Simulation summary

Within HSE06+D3(BJ), a neutral V vacancy in VSnS3Te (P3m1) (24-atom cell, from the pure elements) (remark: doubtful: it includes the strain energy of another functional's geometry) is found to have a formation energy of 3.78 eV.
A (110) slab of V8Co (No. 139) (6.2 Å film) was studied in HSE, where its workfunction equals 4.96 eV.
Within PBEsol+D3(BJ), a neutral Li vacancy in LiF (I4/mmm) (under -1.6% of biaxial strain in the (001) plane, 32-atom cell, F-rich) (remark: doubtful: it includes the strain energy of another functional's geometry) is found to have a formation energy of 1.04 eV.
Within PET-OMat-S (machine-learned potential), a (100) slab of InGa4Al (No. 12) (10.2 Å film) is found to have a surface formation energy of 0.48 J/m².
Within r²SCAN-L, neutral antisite magnesium on the zinc sublattice (Mg(Zn)) (site 1 of 2) in MgCdZnO3 (No. 10) (24-atom cell) is found to have a calculated max. energy gap near EF of 0.998 eV and a calculated occupied-unoccupied gap of 0.998 eV.
Gold replacing silver (Au(Ag)) in Ag3Sn (No. 221) (1 in 24) was studied in GGA-PBEsol (remark: doubtful), where its DOS near EF (about ±0.4 eV) equals 0.287 states/eV per atom.
Within HISS, a (100) film of Sc2PdSi2 (about 13 Å thick (on the ordered crystal's own axes), with Zr for the outermost Sc) is found to have a calculated VBM–CBM gap of 0.00 eV.
Within PET-OMat-S (machine-learned potential), Hf2ZrNi (No. 123) is found to have a formation enthalpy of -0.22 eV/atom.
A (010) slab of PdAg4Sn (No. 12) (6.4 Å film) was studied in r²SCAN, where its surface formation energy equals 0.94 J/m².
A neutral Mo vacancy in Ti2Mo2C3 (R-3m) (28-atom cell) was studied in AM05, where its DOS near EF (about ±0.4 eV) equals 0.393 states/eV per atom.
A (100) slab of Co3Ag2Cu2 (No. 107) (6.6 Å film) was studied in BLYP (remark: doubtful: it includes the strain energy of another functional's geometry), where its surface formation energy equals 1.11 J/m².
Within rev-vdW-DF2, an ultrathin sheet of Nb2Sn3S10 (No. 12) (2 layers) is found to have an ionization potential of 6.15 eV.
Within r²SCAN, SrNa2SeS (No. 12) is found to have a mean atomic volume of 26.1 A^3/atom.
Indium replacing iridium (In(Ir)) in Ba2IrO4 (No. 139) (1 in 5) was studied in HSE, where its DOS near EF (about ±0.4 eV) equals 0.239 states/eV per atom.
Phosphorus replacing zinc (P(Zn)) in ZnN6 (No. 5) (12.5% P) was studied in PBEsol+D3(BJ), where its calculated occupied-unoccupied gap equals 0.602 eV.
A (101) slab of V4WRu (No. 123) (11.3 Å film) was studied in HSE, where its calculated VBM–CBM gap equals 0.00 eV.